Computed values

orthorhombic In₅Au₃Sb (#44)
functional: r²SCAN
formation energy: -0.25 eV/atom

PtZn2Al (P63/mmc), Sn substituting for Al, 1 in 8
functional: GAM
density of states N(E) averaged over approximately EF ± 0.4 eV: 0.240 states/eV per atom

rhombohedral HgCaI₂ (#166)
functional: N12
remark: doubtful: it includes the strain energy of another functional's geometry
formation energy: -1.11 eV/atom

trigonal BaSi2 (P-3m1)
functional: LDA
density of states N(E) averaged over approximately EF ± 0.4 eV: 0.357 states/eV per atom